First-principles data

formula	symmetry	method	formation energy [eV per atom]
tetragonal ZrOS	P4/nmm	r2SCAN	-2.8